{"formula": "aqueous-phase reaction between HCl and SiH₂(GeH₃)₂ forming SiH₂Cl(GeH₃) and GeH₄", "case": "in pure water, 1 M undissociated molecules, continuum solvation only", "xc": "ωB97M-V/C-PCM//B3LYP-D4", "remark": "checked against only a few measurements", "Gibbs free energy of reaction at 25 °C [kJ/mol]": -66.9}
{"formula": "bond scission of adsorbed CCCH(O)O that gives CCCHO* and O* on molybdenum (321)", "xc": "RPBE//rev-vdW-DF2", "remark": "not checked against measurements", "reaction energy with each species adsorbed separately [eV]": -1.67}
{"formula": "gaseous 2,3-dimethyl-1,3-butadiene (dmbd)", "case": "C atom (bonded to 3 C; one of 2 alike), isolated molecular species", "xc": "r²SCAN on r²SCAN+rVV10 geometries", "atoms-in-molecules (AIM) charge on C in the ground state [e]": 0.00, "QTAIM charge of C in the presence of the core hole, including the hole's charge [e]": -1.20}
{"formula": "bixbyite indium oxide", "sg": "Ia-3, cubic", "case": "Bi_In defect, 6-fold O-coordinated In site, mean distance 2.19 Å, total magnetic moment 1 μB for q = +1 and 0 μB for q = 0", "xc": "HSE06 + one-dimensional multiphonon theory", "remark": "the host also self-traps holes; such values missed their lab check badly, and real capture can be far faster", "direct multiphonon hole capture cross-section at 300 K, charge state 0 [cm²]": 3.9e-20, "direct multiphonon hole capture cross-section at 150 K, charge state 0 [cm²]": 1.9e-20, "direct multiphonon hole capture cross-section at 450 K, charge state 0 [cm²]": 1.1e-19, "hole capture coefficient C_p at 300 K by direct multiphonon capture, initial charge state 0 [cm³/s]": 2e-13, "thermal activation energy of σ_p near 300 K, hole capture by the defect in charge state 0 [eV]": 0.05}
{"formula": "Sr substituting for Hf paired with an O vacancy at the 180° domain wall on (010) in polar orthorhombic (Pca2₁) Hf₀.₅Zr₀.₅O₂", "case": "with the tetragonal pattern reversed and the polar layers in register, which is locally Pbca, cations ordered in planes that alternate along c, charge 0, defect at (0, 0, 0) and (0.25, -0.25, 0.25) of the non-polar parent's cell, 3-fold O site, one defect per 53 Å² of wall", "xc": "r²SCAN on r²SCAN+rVV10 geometries", "remark": "not checked against measurements", "binding energy of the defect to the domain wall, positive for attraction [eV]": 0.126, "absolute energy difference between the two domains [eV]": 0.000}
{"formula": "gas-phase reaction CuCp(PEt3) → CuCp + PEt3", "xc": "PBE0-D3(BJ)", "remark": "this method missed its lab check", "bond dissociation enthalpy (BDE) at 298 K [kJ/mol]": 233.5, "ΔS(298 K, 1 bar) for the reaction [J/(mol K)]": 152}
{"formula": "In + Ta system (two neutral atoms in free space)", "case": "lowest-energy electronic solution found, interaction potential in units of the bare nucleus–nucleus Coulomb energy", "xc": "scalar-relativistic r²SCAN", "remark": "not checked against measurements; lacks spin-orbit coupling, which matters here", "Coulomb screening factor for atoms 1.1 Å apart": 0.00368, "Coulomb screening factor for atoms 1.2 Å apart": 0.00264, "Coulomb screening factor for atoms 1.3 Å apart": 0.00189, "Coulomb screening factor for atoms 1.4 Å apart": 0.00135, "Coulomb screening factor for atoms 1.5 Å apart": 0.000961, "Coulomb screening factor for atoms 1.6 Å apart": 0.000682}
{"formula": "reaction CH3NH* → CH2NH* + H* on Si-terminated ZrSi2(021) (axes c < a < b)", "xc": "optB88-vdW//rev-vdW-DF2", "remark": "not checked against measurements", "reaction energy with each species adsorbed separately [eV]": 0.53}
{"formula": "O_i defect in an MIM stack, Pt(111)/a-HfO₂/Pt(111)", "case": "within the electrode, d = 2.9 Å from interface 1, 9.9×10¹³ cm^-2", "xc": "r2SCAN", "remark": "one site in one model; not checked against measurements", "E_f(E_F,electrode) relative to molecular O₂ [eV]": 1.02}
{"formula": "InAl7N8", "sg": "Cm", "case": "Cr on In's site, an ordered alloy", "xc": "r2SCAN", "Cr local moment for q = +1 (PAW sphere) [μB]": 1.84, "Cr local moment for q = 0 (PAW sphere) [μB]": 2.51, "Cr local moment for q = -1 (PAW sphere) [μB]": 3.06}
{"formula": "gas-phase negative ion formation via e⁻ + GeOCl → GeCl⁻ + O", "xc": "r²SCAN-D4//ωB97X-D3(BJ)", "remark": "not checked against measurements", "thermodynamic energy threshold E_thr at 0 K [eV]": 2.89}
{"formula": "the reaction CH2CHC* → CHCHC* + H* on Si-terminated C54-TiSi2(111)", "xc": "harmonic transition-state theory on RPBE//rev-vdW-DF2", "log10 of the forward rate coefficient in s⁻¹ at 200 °C": 3.3, "log10 of the forward rate coefficient in s⁻¹ at 300 °C": 5.0, "log10 of the forward rate coefficient in s⁻¹ at 400 °C": 6.3, "300 °C reverse rate constant per site at unit coverages, log10(k/s⁻¹)": 6.1}
{"formula": "Pt₃Ti", "sg": "Pm-3m, cubic", "case": "1/2[110](001) slip, d = 1.96 Å between the atomic planes on either side of the cut", "xc": "RPBE on r²SCAN geometries", "remark": "not checked against measurements", "unstable stacking-fault energy, relaxed only along the normal [mJ/m²]": 837, "generalised stacking fault energy at complete slip, with relaxation restricted to the normal direction [mJ/m²]": -21.9}
{"formula": "CH₃CH(CH₃)CH₃ on Al-terminated θ-CuAl₂(001)", "xc": "rev-vdW-DF2", "remark": "this method missed its lab check on binding energies", "harmonic ΔG_ads at 200 °C, 10 Pa [eV]": 0.73, "harmonic ΔG_ads at 300 °C, 10 Pa [eV]": 0.94, "harmonic ΔG_ads at 400 °C, 10 Pa [eV]": 1.15}
{"formula": "gas-phase reaction La(OSiMe3)3 → La(OSiMe3)2 + OSiMe3", "xc": "r²SCAN-D4//PBE0-D3(BJ)", "remark": "not checked against measurements", "bond dissociation enthalpy (BDE) at 298 K [kJ/mol]": 507.2}
{"formula": "Σ11 (441)/(-2-25)[1-10] asymmetric tilt grain boundary in CsCl-type RuAl", "xc": "r²SCAN + Landauer transport", "remark": "this method missed its lab check on pure metals' clean boundaries; may not be converged", "areal resistance [fΩ m²]": 1.32, "average reflection probability R for electrons incident from the (441) grain [%]": 64.3, "average reflection probability R for electrons incident from the (-2-25) grain [%]": 63.9, "Landauer conductance divided by cross-sectional area [×10¹⁵ S/m²]": 0.4874}
{"formula": "initially bare amorphous HfO₂ surface at an adsorbed HCl coverage of 0.8 nm⁻²", "case": "1.20 nm² surface cell", "xc": "HSE06//r²SCAN+rVV10", "remark": "one patch of a glass that a learned potential made", "vacuum level shift relative to the unmodified surface, referenced to the electrostatic potential deep in the slab [eV]": 0.09}
{"formula": "amorphous indium gallium zinc oxide with an atomic ratio of In:Ga:Zn = 3:1:2", "case": "O atom (bonded to 1 Ga and 3 Zn at 1.95 to 2.07 Å), pristine, quenched model 7", "xc": "LAK on r²SCAN geometries", "remark": "such values missed their lab check; a learned potential made the glass", "¹⁷O QCC (C_Q) [MHz]": -3.14}
{"formula": "cubic diamond (carbon)", "case": "I_C defect, 1×10²⁰ cm⁻³ of defects in the +1 charge state, neglecting phonon-carrier scattering", "xc": "PBEsol (partly with r²SCAN force constants) + T-matrix and Boltzmann transport", "remark": "the same calculation in r2SCAN missed its lab check on dopants that give free carriers; from a small supercell, whose images affect the defect strongly; the force constants are rough", "average phonon-defect scattering rate at 4 THz due to the mass difference only [ns⁻¹]": 8.3, "average phonon-defect scattering rate at 6 THz due to the mass difference only [ns⁻¹]": 200, "average phonon-defect scattering rate at 8 THz due to the mass difference only [ns⁻¹]": 700, "average phonon-defect scattering rate at 12 THz due to the mass difference only [ns⁻¹]": 92, "average phonon-defect scattering rate at 16 THz due to the mass difference only [ns⁻¹]": 58, "average phonon-defect scattering rate at 24 THz due to the mass difference only [ns⁻¹]": 80}
{"formula": "rearranged OH-terminated amorphous InGaZnO₄ with 1.7 OH/nm² replaced by F", "case": "1.16 nm² surface cell", "xc": "RPBE//r²SCAN+rVV10", "remark": "one patch of a glass that a learned potential made", "vacuum level shift relative to the unmodified surface, referenced to the electrostatic potential deep in the slab [eV]": 0.51}
{"formula": "a-Al₂O₃ (7.2 OH/nm²)", "case": "reaction O-H* + MoO2Cl2 → O-MoO2Cl* + HCl at a full inhibitor layer of 1-octanethiol (bound by OctSH + OH* → C8H17S* + H2O; 4.5 per nm²), 1.11 nm² supercell", "xc": "HSE06-D3(BJ)//r²SCAN+rVV10", "remark": "not checked against measurements; an unconfirmed saddle; one patch of a glass that a learned potential made; the slab has a lower form", "transition-state energy relative to the separated reactants [eV]": 0.94, "activation barrier from the adsorbed state [eV]": 1.40}
{"formula": "single H substituting for one O in amorphous In–Zn oxide of composition In:Zn = 1:1", "case": "average over sites", "xc": "r2SCAN", "remark": "a learned potential made the glass; not checked against measurements", "ΔE_r per H, empty vacancy (charge 0) + H₂(g) → filled vacancy (charge +1), Fermi level at the conduction-band minimum, negative = exothermic [eV]": -0.80, "ΔE_r per H, empty vacancy (charge +2) + H₂(g) → filled vacancy (charge +1), Fermi level at the conduction-band minimum, negative = exothermic [eV]": -0.15}
{"formula": "diamond cubic Si", "sg": "Fd-3m", "case": "Al on Si's site next to interstitial O, in its lowest form at each charge", "xc": "HSE06", "thermodynamic transition level ε(+1/-1) relative to the valence band maximum at a hydrostatic volumetric strain of -1.5% [eV]": 0.291, "thermodynamic transition level ε(+1/-1) relative to the valence band maximum at a hydrostatic volumetric strain of +1.5% [eV]": 0.220, "thermodynamic transition level (+1/-1) relative to the valence band maximum, uniaxial stress along [110] giving -1% strain, energetically preferred orientation [eV]": 0.265}
{"formula": "amorphous Si3N4 with 4.3 NH2 and 4.3 NH per nm²", "case": "reaction N-H* + Hf(NMe2)4 → N-Hf(NMe2)3* + HNMe2 (Hf(NMe2)4 = tetrakis(dimethylamido)hafnium), 1.16 nm² cell", "xc": "r²SCAN+rVV10", "remark": "crowded by its periodic images; one patch of a glass that a learned potential made; the slab has a lower form", "Bader partial charge on the reacting Hf atom in the transition-state structure [e]": 2.50}